{"formula": "ScCaSb", "sg": "I4/mmm, #139", "case": "(1 0 0) slab, 4.5 Å film", "xc": "r2SCAN", "work function [eV]": 3.13}
{"formula": "Ga6Au3Sr2", "sg": "P-62m, #189", "case": "(10-10) slab, 20.3 Å film", "xc": "HISS", "work function [eV]": 3.46}
{"formula": "InAu2Y", "case": "(11-20) film, about 9 Å thick (on the ordered crystal's own axes)", "xc": "HSE06", "remark": "doubtful: this k-mesh is coarse for a metal", "work function [eV]": 4.01}
{"formula": "Ti4SiC2S", "sg": "P-6m2, #187", "case": "(11-20) slab, 6.2 Å film", "xc": "r2SCAN+D3(BJ)-ATM", "work function [eV]": 3.28}
{"formula": "Mo2Nb", "sg": "I4/mmm, #139", "case": "(0 0 1) slab, 19.1 Å film", "xc": "HSE06", "work function [eV]": 3.78}
{"formula": "InCu2Si", "sg": "P21/m, #11", "case": "(0 0 1) slab, 12.5 Å film", "xc": "PBEsol", "work function [eV]": 3.88}
{"formula": "CoPt2O6", "case": "(10-10) film, about 13 Å thick (on the ordered crystal's own axes)", "xc": "r2SCAN", "remark": "doubtful", "work function [eV]": 5.63}
{"formula": "MgSrBa2", "sg": "P4mm, #99", "case": "(1 1 0) slab, 9.0 Å film", "xc": "r2SCAN+SOC", "work function [eV]": 2.42}